Simulation summary

With PBEsol, we obtain for vanadium on the Ta site (site 1 of 3) in Ta5In (space group C2/m, no. 12) (1 in 20) a DOS within ~0.4 eV of EF of 0.875 states/eV per atom.
With PBEsol, we obtain for the (110) face of NaReF6 (space group Fm-3m, no. 225) (8.9 Å film) a work function of 5.52 eV.
Calculations on P on the N site in calcium subnitride (Ca2N) (space group R-3m, no. 166) (1 in 16) with HSE06 yield a DOS within ~0.4 eV of EF of 0.234 states/eV per atom.
With LDA, we obtain for Tl on the In site in Ti5In2N3 (space group R-3m, no. 166) (1 in 8) a DOS within ~0.4 eV of EF of 0.536 states/eV per atom.
Calculations on the (11-20) face of double perovskite La2FeCoO6 (space group R-3, no. 148) (10.9 Å film) with HSE06 yield a conduction band minimum below the vacuum level of 3.76 eV.
With rev-vdW-DF2, we obtain for Sc2S (space group P63mc) a DOS within ~0.4 eV of EF of 0.993 states/eV per atom.
Calculations on the (101) surface of Ag3Cu7 (space group P4/mmm) (8.4 Å film) with r2SCAN yield a DOS within ~0.2 eV of EF of 0.306 states/eV per atom.
With PBEsol, we obtain for CrAg3S4 (space group Fmm2) a net magnetic moment μ of 0.12 Bohr magnetons per atom.
Calculations on In on the W site in WAl5 (space group P6322, no. 182) (1 in 8) with r2SCAN yield a DOS within ~0.4 eV of EF of 0.271 states/eV per atom.
With PBEsol, we obtain for the (100) face of Ag2SiS3 (space group Cmc21, no. 36) (17.1 Å film) a conduction band minimum below the vacuum level of 4.16 eV.
Calculations on the (110) face of ScNi (space group Pm-3m, no. 221) (8.8 Å film) with HSE06 yield a DOS within ~0.2 eV of EF of 0.437 states/eV per atom.
Calculations on a neutral Sn-site vacancy in PbSn2S2Se (space group P21, no. 4) (24-atom cell) with PBEsol yield an average outward movement of the atoms coordinating the defect site of 0.233 Å and a largest atomic shift in the host crystal of 0.547 Å.
Calculations on ordered TaPtAl0.25In0.75 (space group P-43m, no. 215) with TASK yield a mh* (harmonic average over directions) of 0.262 m₀.
Calculations on Au2Cu3In (space group P-62m, no. 189) with optPBE-vdW yield a DOS within ~0.2 eV of EF of 0.347 states/eV per atom.
With MACE-MPA-0+D3(BJ) (machine-learned potential), we obtain for RbLiCd3O4 (space group Cm, no. 8) a V/N of 15.8 Å³/atom.
Calculations on an isolated sheet of MgSb2F8 (space group C2/m, no. 12) (2 layers) with HSE06+D3 yield a calculated smallest valence-to-conduction band gap at the same k-point of 6.391 eV and a mh* (harmonic average over directions) of 2.363 m₀.
With SG4, we obtain for the (11-20) surface of MgTi5 (space group P-6m2) (8.8 Å film) (remark: doubtful: it includes the strain energy of another functional's geometry) a surface energy per unit area of 1.83 J/m2.
Calculations on a neutral Sn-site vacancy in SnSCNF (space group Pnma, no. 62) (40-atom cell) with HSE06 yield a calculated max. energy gap near EF of 2.708 eV and a calculated energy gap between occupied and unoccupied states of 0.497 eV.
With r²SCAN+SOC, we obtain for Pd2AgSn4 (space group R-3m) a DOS within ~0.4 eV of EF of 0.365 states/eV per atom.
Calculations on Pd on the Ni site (4-fold site) in Sr2RhNi3Sb4 (space group C222, no. 21) (1 in 9) with HSE06 yield a DOS within ~0.4 eV of EF of 0.428 states/eV per atom.
Calculations on the (11-20) face of BaPdGe2 (space group R-3m, no. 166) (4.3 Å film) with HSE06 (remark: doubtful: it includes the strain energy of another functional's geometry) yield a surface energy per unit area of 0.71 J/m2.
Calculations on the (001) face of TiTa2Ge3Si3 (space group C2, no. 5) (13.3 Å film) with LDA (remark: doubtful: it includes the strain energy of another functional's geometry) yield a surface energy per unit area of 2.50 J/m2.
With r2SCAN, we obtain for CaPdZn11 (space group P-1, no. 2) a DOS within ~0.4 eV of EF of 0.311 states/eV per atom.
Calculations on neutral interstitial La in LaAgCuGe2 (space group I-4m2, no. 119) (25-atom cell, from the pure elements) with BEEF-vdW (remark: doubtful: it includes the strain energy of another functional's geometry) yield a formation enthalpy of 4.52 eV.